Simulation summary

Compound, System, Functional, Remark, Result
interstitial O near the a-Al2O3/a-In3GaZn2O8 interface, "1.3 Å into the amorphous Al2O3 from interface 1, bonded to 2 O at charge +2, bonded to 3 Al at charge -2", hybrid DFT (HSE06), one site in one model; a metastable level; includes a wider rearrangement of the stack; the defect moves or rebonds away from this site; not converged with the cell's size; its depth differs with its charge; this method missed its lab check, "E(0/-1) − EV, with EV of amorphous In3GaZn2O8 2.14 eV; energy from the 0/-1 transition level up to the amorphous In3GaZn2O8 CBM 0.12 eV; E(0/-1) − EV, with EV of amorphous Al2O3 2.03 eV; energy from the 0/-1 transition level up to the amorphous Al2O3 CBM 3.40 eV"
O-deficient site (V_O) with added N close to the a-HfO2/a-In3GaZn2O8 interface, 0.0 Å into the amorphous HfO2 from interface 2, DFT (r2SCAN), one site in one model; includes a wider rearrangement of the stack; the same calculation in HSE06 missed its lab check, "E(+2/-1) − EV, with EV of amorphous In3GaZn2O8 1.11 eV"